First-principles data

| compound | symmetry | system | functional | remark | result |
|---|---|---|---|---|---|
| gas-phase dissociative electron attachment e⁻ + HfH(NMe2)3 → HfH(NMe2)2⁻ + NMe2 | - | - | B2GP-PLYP-D3(BJ)//ωB97X-D3(BJ) | not checked against measurements | thermodynamic threshold energy at 0 K 4.31 eV |
| Mo(C6H6)2 adsorbed on amorphous SiO2 (OSiMe3: 2.1 nm⁻², OH: 2.1 nm⁻²) | - | associative (non-dissociative) adsorption at 0.69 nm⁻² | ωB97M-V//r2SCAN+rVV10 | not checked against measurements; one small patch, and a learned potential made the glass; the surface is metastable, as it has a lower form | binding energy to the surface (negative if bound) -1.02 eV |
| amorphous InGaZnO4 (a-InGaZnO4) | - | In atom (bonded to 4 O at 2.06 to 2.19 Å), quenched, defect-free, sample ID 6 | r2SCAN with semicore states | such values missed their lab check, which had only other elements; a learned potential made the glass; the sign means little, as η is near 1 | ¹¹⁵In nuclear quadrupole coupling constant (C_Q) -323 MHz |
| one Mn atom on free-standing pristine monolayer 1T-HfSe2 | - | - | rev-vdW-DF2 on r2SCAN+rVV10 geometries | not checked against measurements | trans-sheet penetration energy barrier measured from the as-landed position 1.76 eV |
| reaction in water of the NH2O⁻ anion with the silicon nitride model compound Si(NH2)3-NH2 to break the Si–N bond | - | microsolvated by 3 extra waters, 1 mol/L etchant, associative route | DLPNO-CCSD(T)/CBS//B3LYP-D4 plus ωB97M-V/SMD solvation | this method missed its lab check | Gibbs free energy change from the separated reactants to the product complex at 25 °C -16.4 kJ/mol |
| Mo substituting for one Ni atom at a depth of 0.7 Å in Si-terminated NiSi2(111) | - | - | RPBE on rescaled rev-vdW-DF2 geometries | the same calculation in rev-vdW-DF2 missed its lab check on pure metals | E_f(Mo_Ni) vs. solid Mo and FM bulk Ni 1.49 eV; segregation energy relative to the equivalent site 3.8 Å below the surface (negative if this site is favored) -0.30 eV |
| Si(110):Cl | - | reaction SiH2(g) + Cl* → SiH2Cl* (insertion in a surface bond) at a surface Si atom, A = 1.25 nm² per surface cell | transition-state theory on rev-vdW-DF2//r2SCAN+rVV10 | not checked against measurements; a structure isn't fully relaxed; includes the strain of a crowded layer | log10 of the gas-surface reaction rate in s⁻¹ per free site at a reactant gas pressure of 1 Torr and 400 °C 1.7; log10 of the gas-surface reaction rate in s⁻¹ per free site at a reactant gas pressure of 1 Torr and 600 °C 1.8; log10 of the gas-surface reaction rate in s⁻¹ per free site at a reactant gas pressure of 1 Torr and 800 °C 1.9; log10 of the gas-surface reaction rate in s⁻¹ per free site at a reactant gas pressure of 1 Torr and 1000 °C 2.0 |
| interstitial H in amorphous Ga-Zn oxide (Ga:Zn = 2:1) | - | 168-atom sample no. 5, Fermi level at the conduction band minimum, against ½H2 | HISS | a learned potential made the glass; not checked against measurements; includes a lasting rearrangement of the glass | ΔEf of OH adjacent to two trapped electrons at its lowest-energy site (q = -1) -0.99 eV |
| zinc-blende gallium(III) phosphide | F-43m | W at the Ga position (W_Ga), -1 charge state, 1 × 10²⁰ defects per cm³, excluding phonon scattering by free carriers | HSE06 (partly with r2SCAN force constants) + T-matrix and Boltzmann transport | the same calculation in r2SCAN missed its lab check on dopants that give free carriers; the defect's scattering is probably a little low; from a small supercell, whose images affect the defect strongly | lattice thermal conductivity (LTC) at T = 200 K 60.1 W m-1 K-1; lattice thermal conductivity (LTC) at T = 400 K 34.2 W m-1 K-1; lattice thermal conductivity (LTC) at T = 600 K 24.7 W m-1 K-1 |
| adatom on Ru(0001) | - | reaction Ru* + 2 HCl(g) + 2 PMe3(g) → RuCl2(PMe3)2(g) + H2(g) at the added Ru atom (originally bonded to 3 Ru), surface area of 1.57 nm² per cell | RPBE//r2SCAN+rVV10 | not checked against measurements; its electronic state is in doubt | net reaction energy per atom removed -2.31 eV |
| free-standing (100) slab of tetragonal (P42/nmc) Hf0.5Zr0.5O2 with 7 cation layers | - | pristine surface, alternating planes of hafnium and zirconium, indexed using lattice parameters 3.6, 3.6 and 5.2 Å | r2SCAN+rVV10 | this method missed its lab check; the film left that phase as it relaxed, and what it became depends on the search | surface relaxation of the metal-layer spacing d_1,2 compared with the bulk crystal (first layer outermost, mean of both surfaces) -29.4 %; surface relaxation of the metal-layer spacing d_2,3 compared with the bulk crystal (first layer outermost, mean of both surfaces) 23.8 %; surface relaxation of the metal-layer spacing d_3,4 compared with the bulk crystal (first layer outermost, mean of both surfaces) -5.8 % |
| initially bare Al(111), after adsorbing 10.9 H per nm² | - | reaction 1/2 H2(g) → H(surface), 0.83 nm² cell | RPBE//r2SCAN+rVV10 | r2SCAN+rVV10 missed its lab check; a rebuilt layer, which a real surface needn't reach | average ΔE of reaction over the coverage range from zero to the present coverage 0.21 eV; average reaction energy from 7.3 per nm² to this coverage 0.23 eV |
| surface reaction AlHF_ads → AlF_ads + H_ads on single-crystal Mo(110) | - | - | rev-vdW-DF2 | this method missed its lab check | ETS − EIS, with the adsorbed reactant as initial state 0.04 eV |
| isolated slab with 2 metal-atom layers built from bulk ferroelectric Pca21 ZrO2 in the (100) orientation | - | c as the polar axis, uptake of 2 H2O per surface in a 26 Å² cell | r2SCAN+rVV10 | not checked against measurements; sensitive to the arrangement of H; the k-mesh can miss a band edge | electron affinity (EA) based on the bulk conduction band edge, averaged over the top and bottom surfaces 1.76 eV |
| RuAl (ruthenium aluminide) | Pm-3m | (4 3 0) surface plane, unreconstructed, vicinal to (110), most stable step-edge termination (PBEsol, mid-range chemical potentials), lowest-coordinated atom 8-fold Al, excess of 0.5 Al atoms per period relative to bulk plus terraces | LDA on rescaled PBEsol geometries | not checked against measurements | work function φ 4.80 eV |
| two-atom system of uncharged C and Se in free space | - | projectile: C, target: Se at rest, energy: lab frame, scattering: classical, potential: repulsive part, state: lowest found | scalar-relativistic r2SCAN | not checked against measurements | Sn at 115 eV 62.3 eV Å²; Sn at 346 eV 104 eV Å²; Sn at 1152 eV 157 eV Å²; Sn at 3456 eV 198 eV Å² |
| monoclinic HfO2(-111) hydroxylated to 2.3 bridged and 2.3 terminal OH groups/nm² | - | surface Hf atom (bonded to 6 O, and to Cl of the adsorbate; 1.5 Å below the adsorbate-free surface's top heavy atom; one of 2 alike) beside intact adsorbed Si2Cl6, surface coverage 0.76 nm⁻² | r2SCAN+rVV10 | partly dissociated, with a bond stretched by over 18%; at best metastable, as a reacted form is lower | distance from Hf to its nearest bonded O neighbour 2.01 Å; longest Hf–O bond length 2.22 Å; Hf(surface)-Cl(adsorbate) bond distance 2.71 Å |
| the first transition state in the aqueous cleavage of the Si-O bond of Si(OH)3-OH by HF with H3O⁺ | - | 3 further explicit waters, etchant at 1 mol/L, its parts already together, associative path; at this point: Si-F forms and 3 H transfers | ωB97M-V/SMD//B3LYP-D4 | - | Wiberg bond index of the Si–O bond to the leaving group 0.61; IAO-derived charge of the silicon center 1.92 e; IAO charge on the leaving O -0.87 e; Wiberg index for the partially formed Si-F bond 0.23 |
| gas-phase dissociation MgMe(OH) → MgMe + OH | - | - | PBE0-D3(BJ)//ωB97X-D3(BJ) | not checked against measurements | BDE(0 K) 4.48 eV |
| ZnF2 surface with (110) orientation | - | reaction Zn(hfac)2* → Zn vacancy + Zn(hfac)2(g) at a top Zn atom (originally bonded to 5 F), surface area of 1.65 nm² per cell | rev-vdW-DF2//r2SCAN+rVV10 | not checked against measurements; a state may be metastable; a structure isn't fully relaxed | ΔE_des of the etch product 1.59 eV |
| gaseous Rh(N2) | - | name: (dinitrogen)rhodium | binary-encounter-Bethe (BEB) theory on Hartree-Fock orbitals with an ωB97M-V threshold | not checked against measurements; Hartree-Fock's electronic state may differ from DFT's | total electron impact ionisation cross-section at 50 eV 7.62 Å²; total electron impact ionisation cross-section at 70 eV 8.07 Å²; total electron impact ionisation cross-section at 100 eV 8.00 Å²; total electron impact ionisation cross-section at 200 eV 6.66 Å²; total electron impact ionisation cross-section at 500 eV 4.10 Å²; total electron impact ionisation cross-section at 1000 eV 2.54 Å² |
| rutile TiO2 supercell (8 formula units) containing 1 oxygen vacancy and 1 Sr substituting for Ti | - | space group Cm, lowest-energy configuration sampled, fully relaxed at zero pressure | DD-PBE0 on r2SCAN+rVV10 geometries | not checked against measurements | computed energy band gap 4.39 eV |
| gaseous SOCl2 | - | name: thionyl chloride | PBE0-D3(BJ)//ωB97X-D3(BJ) | this method's mean absolute error is over its lab check's limit | adiabatic EA 2.50 eV |
| bare W(110) slab | - | Si atom (in C2H6Si; bonded to 2 C, and to 3 W of the surface) of the adsorbed product of the step SiMe3* → SiMe2* + Me* (earlier: SiMe3(NMe2) dissociates at its bond to NMe2), surface coverage 0.88 nm⁻² | PBEsol ΔSCF on r2SCAN+rVV10 geometries | its lab check passed, but had no case like this; the product may have lower forms | BE(Si 2p3/2) relative to the Fermi edge with single-line experimental calibration 99.50 eV |
| the reaction Mo((CH3)3CN)2(N(CH3)2)2(NH3)* → Mo((CH3)3CN)2(N(CH3)2)(NH3)* + N(CH3)2* on Mo/N-terminated β-Mo2N(001) | - | - | optB88-vdW//rev-vdW-DF2 | the same calculation in rev-vdW-DF2 missed its lab check; the program warned about an electronic state | ETS − EIS, with the adsorbed reactant as initial state 0.76 eV |
| a rearranged form of amorphous Si3N4 with NH2 and NH, after adsorbing 3.4 HF per nm² | - | 1.16 nm² cell | r2SCAN+rVV10 | a rebuilt layer, which a real surface needn't reach; one patch of a glass that a learned potential made | modification-induced vacuum level shift, measured against the potential deep inside the slab 0.24 eV |
| cleavage of hydrogen from surface-bound AlH(CH3)2Cl, with Al(CH3)2Cl and H both staying adsorbed, on θ-CuAl2(001) terminated by aluminum | - | - | harmonic transition-state theory on RPBE//rev-vdW-DF2 | an adsorbate has partly split | base-10 logarithm of the forward reaction rate constant in s⁻¹ at 200 °C 8.7; base-10 logarithm of the forward reaction rate constant in s⁻¹ at 300 °C 9.5; base-10 logarithm of the forward reaction rate constant in s⁻¹ at 400 °C 10.0 |
| cubic yttria | Ia-3 | Pb at the Y position (Pb_Y), 8a site, CN = 6 (O), d_avg = 2.28 Å | DD-RSH-CAM | spin-orbit coupling matters here, and is left out; the host's gap may be too wide; this method missed its lab check | (+1/-1) defect level above the top of the valence band 3.70 eV; (+1/-1) defect level below the bottom of the conduction band 3.38 eV |
| 4H-SiC | P63mc | O on C's site, in its lowest form at each charge | HSE06 | not checked against measurements | defect relaxation volume for q = 0 2.5 Å^3; formation energy sensitivity to equibiaxial tensile strain in the (001) plane for the defect with charge 0, ∂E_form/∂ε -28 meV/%; dE_f/dε for uniaxial stress ∥ [100] (ε > 0 in tension, q = 0, min. over orientations) -77 meV/%; rate of change of the formation energy with uniaxial-stress tensile strain along [100], q = 0, highest value over orientations 121 meV/% |
| zinc-blende SiGe | - | P–H defect pair (P_Si–H_i), an ordered alloy, charge +1, spin 1/2, about C3v symmetry, nucleus: Ge with 4 Si at 2.39 to 2.40 Å, 8.27 Å from the atom with the most spin, mean of 3 alike | DD-PBE0 on HSE06 geometries | this charge is never the stable one; the isotropic part lacks core polarization | ⁷³Ge Fermi contact hyperfine interaction -6.68 MHz; ⁷³Ge dipolar hyperfine constant T (A∥ = a_iso + 2T) -0.26 MHz |
| gas-phase dissociation OPh → Ph + O | - | parent molecule: phenoxyl radical | ωB97M-V//ωB97X-D3(BJ) | not checked against measurements | BDE(0 K) 5.50 eV |
| zinc-blende gallium antimonide | F-43m | Mn at the Ga position (Mn_Ga) | DD-RSH-CAM | - | shortest Mn–Sb bond length, q = 0 2.70 Å; off-centre displacement of the Mn atom at charge 0 0.09 Å; shortest Mn–Sb bond length, q = -1 2.69 Å; off-centre displacement of the Mn atom at charge -1 0.09 Å |